DFT results

formula & space group & system & method & remark & result \\
\hline
Sr2Pt5Ag5 & Pmmm & Au substituting for Pt (next to 5 Ag and 3 Pt), 1 in 10 & hybrid DFT (HSE06) & - & average DOS within approximately ±0.4 eV of the Fermi level 0.265 states/eV per atom \\
CuO & P42/mmc & - & optB88-vdW & doubtful: the cells may be in different spin or electronic states, so their differences needn't come from the stated change & average DOS within approximately ±0.4 eV of the Fermi level 0.564 states/eV per atom \\
cubic TiPdNi$_4$ & F$\bar{4}$3m & - & DFT (LDA) & - & average DOS within approximately ±0.4 eV of the Fermi level 1.151 states/eV per atom \\
rhombohedral Sr$_2$Pd$_6$BSi & R$\bar{3}$m & - & r2SCAN+SOC & - & average DOS within approximately ±0.4 eV of the Fermi level 0.386 states/eV per atom \\
hexagonal W$_4$MoC$_5$ & P$\bar{6}$m2 & Ti atom occupying a W lattice site (Ti$_{\mathrm{W}}$) (site 1 of 2), 1 out of 16 & DFT (PBEsol) & - & average DOS within approximately ±0.4 eV of the Fermi level 0.253 states/eV per atom \\
monoclinic Sc$_6$As$_5$Se & C2/m & - & DFT (r2SCAN) & - & average DOS within approximately ±0.4 eV of the Fermi level 0.199 states/eV per atom \\
Si2Te3 & P-31m & - & LAK & - & average DOS within approximately ±0.4 eV of the Fermi level 0.284 states/eV per atom \\
CrB-type TaB & - & Nb atom occupying a Ta lattice site (Nb$_{\mathrm{Ta}}$), 7.14% Nb doping & hybrid DFT (HSE06) & - & average DOS within approximately ±0.4 eV of the Fermi level 0.177 states/eV per atom \\
tetragonal Co$_3$Pd & I4/mmm & Cu atom occupying a Co lattice site (Cu$_{\mathrm{Co}}$) (site 2 of 2), 4.17% Cu doping & DFT (r2SCAN) & - & average DOS within approximately ±0.4 eV of the Fermi level 0.760 states/eV per atom; spin polarisation near the Fermi level -67.45 %; net spin magnetic moment per cell 46.8 μB; largest on-site spin moment 2.103 μB \\
monoclinic MgRh$_2$PdB & P2/m & Cu atom occupying a Pd lattice site (Cu$_{\mathrm{Pd}}$), 1 out of 6 & HSE12s & - & average DOS within approximately ±0.4 eV of the Fermi level 0.537 states/eV per atom \\
orthorhombic La$_2$Ru$_3$CoGa$_4$ & C222 & Cu atom occupying a Ru lattice site (Cu$_{\mathrm{Ru}}$) (site 2 of 3), 1 out of 9 & DFT (PBEsol) & doubtful: the average over energy may be far from the value at the Fermi level itself, and can even change the other way & average DOS within approximately ±0.4 eV of the Fermi level 0.617 states/eV per atom \\
rhombohedral CaInB$_2$O$_6$ & R$\bar{3}$ & Si atom occupying an In lattice site (Si$_{\mathrm{In}}$), 1 out of 4 & r2SCAN+SOC & - & average DOS within approximately ±0.4 eV of the Fermi level 0.453 states/eV per atom \\
tetragonal BaLaTi$_2$O$_5$ & P4/mmm & - & DFT (r2SCAN) & - & average DOS within approximately ±0.4 eV of the Fermi level 0.357 states/eV per atom \\
tetragonal CaNiN & P4$_2$/mmc & Pd atom occupying a Ni lattice site (Pd$_{\mathrm{Ni}}$), 25% Pd doping & rev-vdW-DF2 & - & average DOS within approximately ±0.4 eV of the Fermi level 0.484 states/eV per atom \\
tetragonal Nb$_3$In & P4/mmm & Ga atom occupying an In lattice site (Ga$_{\mathrm{In}}$), 1 out of 8 & SOGGA11 & - & average DOS within approximately ±0.4 eV of the Fermi level 0.649 states/eV per atom \\
Ta2W2S7Te & P1 & Sc substituting for Ta (4-fold site), 1 in 4 & r2SCAN+D3(BJ) & - & average DOS within approximately ±0.4 eV of the Fermi level 0.416 states/eV per atom \\